First-principles data

Sr2ScO3Cl (space group P4/nmm) was studied in BEEF-vdW, where its effective mass of electrons equals 0.53 mₑ.
MgIn2SiO6 (space group I4/m) was studied in rMS-RPBEl, where its effective mass of electrons equals 0.21 mₑ.
Within DFT-LDA, Cd2Zn8Se7STe2 (space group C2) is found to have an effective mass of electrons of 0.07 mₑ.
InAlBP3 (space group P3m1) was studied in rMS-RPBEl, where its effective mass of electrons equals 0.25 mₑ.
Within MS-B86bl, KSrBr3 (space group Cmcm) is found to have an effective mass of electrons of 0.39 mₑ.
Within vdW-DF2, a 2D sheet of LiSnBr3 (space group Cmc21) (1 ML) is found to have an effective mass of electrons of 0.57 mₑ.
SrHN (space group I4mm) was studied in HLE17, where its effective mass of electrons equals 0.38 mₑ.
YAgTeSe (space group P2/m) was studied in DFT (PBEsol) (remark: doubtful: the gap is so narrow that the bands may be inverted), where its effective mass of electrons equals 0.23 mₑ.
CsTiSe2 (space group C2/c) was studied in DFT (PBEsol) (remark: doubtful: the gap is so narrow that the bands may be inverted), where its effective mass of electrons equals 1.64 mₑ.
Within GLLB-SC, a 2D sheet of Sc2S3 (space group P-3m1) (1 ML) is found to have an effective mass of electrons of 0.77 mₑ.
BeZn3S2Se2 (space group R3m) was studied in SG4, where its effective mass of electrons equals 0.16 mₑ.
Ag2SiSe3 (space group Cmc21) was studied in HLE16, where its effective mass of electrons equals 0.28 mₑ.